We ran r2SCAN+rVV10 on the etch step (*O)3Si(OH) + HBr(g) → (*O)3SiBr + H2O(g) (HBr replacing OH) on OH-covered amorphous SiO$_2$ (4.1 nm⁻²) (Si site with initial Si–O bond lengths of 1.59, 1.61, 1.64 and 1.65 Å, cell area 1.45 nm²) (remark: one patch of a glass that a learned potential made; one site of one small amorphous model; the surface is metastable, as it has a lower form) and found that its d_Si-Br (new bond, product) is 2.18 Å.

We ran r2SCAN+rVV10 on the etch step (*Si)3Si• + Br2(g) → (*Si)3SiBr + Br(g) (the dangling bond taking Br from Br2) on Si(111) with a single hydrogen atom chemisorbed on each first-layer silicon atom (1.15 nm² supercell) and found that its equilibrium length of the product's new Si-Br bond is 2.26 Å.